interstitial O at the Σ11 (113)[1-10] symmetric tilt grain boundary in fluorite NiSi2, one solute atom per 0.72 nm² | RPBE (remark: not checked against measurements) | energy of the solute at its most stable segregation site minus that at an interstitial site in bulk NiSi2: -1.59 eV